DFT results

InSn2 (Pnnm) was studied in PBEsol, where its density of states N(E) averaged over approximately EF ± 0.2 eV equals 0.593 states/eV per atom, its direction-averaged ωp equals 5.339 eV and its directionally averaged resistivity–mean free path product equals 13.52 10⁻¹⁶ Ω m².
Within HSE06, HfV2WN4 (Pmm2) is found to have a density of states N(E) averaged over approximately EF ± 0.2 eV of 0.133 states/eV per atom.
Within r²SCAN-L, full-Heusler CrFe2Ga is found to have a density of states N(E) averaged over approximately EF ± 0.2 eV of 0.853 states/eV per atom, a mean carrier speed at the Fermi energy of 1.269 10⁵ m/s, a spin polarisation of the electronic states near the Fermi level of 94.68 % and a maximum spin magnetic moment on a single atom of 1.307 Bohr magnetons.
Within r2SCAN, ordered Sn0.25Si0.75 (P-6m2) (in the unit cell of GeSi3) is found to have a density of states N(E) averaged over approximately EF ± 0.2 eV of 0.111 states/eV per atom.
Within r2SCAN, PdF3 (R-3c) (shear strain of +1.8% between the [1-100] and [11-20] directions) is found to have a density of states N(E) averaged over approximately EF ± 0.2 eV of 0.562 states/eV per atom, an energy difference ΔE with respect to the unstrained lattice of 0.210 meV per atom and a shear stress of 0.285 GPa.
Within r²SCAN+D3(BJ)+SOC, Y3Au2Ag (P4/mmm) is found to have a density of states N(E) averaged over approximately EF ± 0.2 eV of 0.523 states/eV per atom.
Within HSE06, Ta3MoSi2C2 (P3m1) is found to have a density of states N(E) averaged over approximately EF ± 0.2 eV of 0.238 states/eV per atom.
Within r2SCAN, W2TiSiC4 (P3m1) (biaxially strained by -1% in the (0001) plane) is found to have a density of states N(E) averaged over approximately EF ± 0.2 eV of 0.455 states/eV per atom, an energy difference ΔE with respect to the unstrained lattice of 2.555 meV per atom and an avg. in-plane stress (+ = tension) of -3.448 GPa.
YSc2In3 (P4/mmm) was studied in HSE06, where its density of states N(E) averaged over approximately EF ± 0.2 eV equals 0.473 states/eV per atom.
Within vdW-DF2, CoMn8 (I4/mmm) (remark: not the ground state; doubtful) is found to have a density of states N(E) averaged over approximately EF ± 0.2 eV of 1.809 states/eV per atom.
Within r²SCAN-L, IrCu2Ga (P4/mmm) is found to have a density of states N(E) averaged over approximately EF ± 0.2 eV of 0.276 states/eV per atom and a mean carrier speed at the Fermi energy of 6.357 10⁵ m/s.
Within HSE06, InGa2NAs2 (Cm) is found to have a density of states N(E) averaged over approximately EF ± 0.2 eV of 0.027 states/eV per atom.
Within HSE06, ordered Mg1.5Zn0.5In (P4/mmm) is found to have a density of states N(E) averaged over approximately EF ± 0.2 eV of 0.348 states/eV per atom.
Sr2IrNi2 (Immm) was studied in PBEsol, where its density of states N(E) averaged over approximately EF ± 0.2 eV equals 0.678 states/eV per atom, its VRH shear modulus G equals 34.34 GPa, its Hill-averaged Young's modulus equals 88.61 GPa, its direction-averaged ωp equals 3.421 eV, its directionally averaged resistivity–mean free path product equals 18.70 10⁻¹⁶ Ω m² and its isotropic Poisson ratio (VRH) equals 0.290.
Within v2-sregTM, BaHfSb2 (R-3m) is found to have a density of states N(E) averaged over approximately EF ± 0.2 eV of 0.214 states/eV per atom and a mean carrier speed at the Fermi energy of 5.577 10⁵ m/s.
Within r2SCAN, Nb4SiCN2 (Pmm2) (remark: doubtful: the average over energy may be far from the value at the Fermi level itself, and can even change the other way) is found to have a density of states N(E) averaged over approximately EF ± 0.2 eV of 0.409 states/eV per atom.
Within r²SCAN+SOC, B19 VPt (Pmma) (uniaxial strain ε = -0.8% along [010]) is found to have a density of states N(E) averaged over approximately EF ± 0.2 eV of 0.955 states/eV per atom, a mean carrier speed at the Fermi energy of 3.149 10⁵ m/s, an energy difference ΔE with respect to the unstrained lattice of 1.440 meV per atom and a σ_uniaxial (tensile > 0) of -4.091 GPa.
Within HISS, TiPtHg (P4/nmm) (+3.6% shear strain between [100] and [001]) is found to have a density of states N(E) averaged over approximately EF ± 0.2 eV of 0.451 states/eV per atom, an energy difference ΔE with respect to the unstrained lattice of 2.844 meV per atom and a shear stress of 1.363 GPa.
Within HSE06, LaNi2P2 (I4/mmm) (biaxially strained by +1% in the (001) plane) is found to have a density of states N(E) averaged over approximately EF ± 0.2 eV of 0.285 states/eV per atom.
AuGa2AlSb4 (C2/m) was studied in HSE06, where its density of states N(E) averaged over approximately EF ± 0.2 eV equals 0.384 states/eV per atom.
Within r2SCAN, Au2Al (Cmc21) is found to have a density of states N(E) averaged over approximately EF ± 0.2 eV of 0.257 states/eV per atom.
Ta5Pt2 (I4/mmm) was studied in r2SCAN, where its density of states N(E) averaged over approximately EF ± 0.2 eV equals 0.812 states/eV per atom.
Ba2Zn3Sn (Pmm2) was studied in N12, where its density of states N(E) averaged over approximately EF ± 0.2 eV equals 0.799 states/eV per atom.
Fe3Al (Fm-3m) ((001) biaxial strain, ε∥ = +2%, ε⊥ = 0) was studied in PBEsol, where its density of states N(E) averaged over approximately EF ± 0.2 eV equals 0.906 states/eV per atom, its mean carrier speed at the Fermi energy equals 2.466 10⁵ m/s, its spin polarisation of the electronic states near the Fermi level equals -46.28 %, its maximum spin magnetic moment on a single atom equals 2.409 Bohr magnetons, its energy difference ΔE with respect to the unstrained lattice equals 10.23 meV per atom and its avg. in-plane stress (+ = tension) equals 7.193 GPa. Experiment gives unstrained Fe3Al (Fm-3m) an ordered moment of 2.2 μB (for Fe, Fe site with eight Fe neighbours).
Y2Rh2Cu (Immm) was studied in v2-sregTM, where its density of states N(E) averaged over approximately EF ± 0.2 eV equals 0.555 states/eV per atom.
GeSiC (Imm2) (uniaxial strain ε = -3% along [100]) was studied in optB88-vdW, where its density of states N(E) averaged over approximately EF ± 0.2 eV equals 0.136 states/eV per atom, its energy difference ΔE with respect to the unstrained lattice equals 10.07 meV per atom and its σ_uniaxial (tensile > 0) equals -5.915 GPa.
TiGaB (P-6m2) ((0001) biaxial strain, ε∥ = +1%, ε⊥ = 0) was studied in HSE06, where its density of states N(E) averaged over approximately EF ± 0.2 eV equals 0.111 states/eV per atom, its energy difference ΔE with respect to the unstrained lattice equals 3.822 meV per atom and its avg. in-plane stress (+ = tension) equals 4.873 GPa.
Within HISS+SOC, HfV2C3 (P-3m1) is found to have a density of states N(E) averaged over approximately EF ± 0.2 eV of 0.241 states/eV per atom.
Within LDA (VWN), Ge3SSeTe4 (P3m1) (in the unit cell of Hf3SSeTe4) is found to have a density of states N(E) averaged over approximately EF ± 0.2 eV of 0.762 states/eV per atom.
TaNb2Ge6 (C222) was studied in HSE06, where its density of states N(E) averaged over approximately EF ± 0.2 eV equals 0.322 states/eV per atom.
Ge3Sn6C (R3m) was studied in BEEF-vdW, where its density of states N(E) averaged over approximately EF ± 0.2 eV equals 0.137 states/eV per atom.
Within r²SCAN+SOC, Ti2Ta2N3 (I4/mmm) is found to have a density of states N(E) averaged over approximately EF ± 0.2 eV of 0.475 states/eV per atom.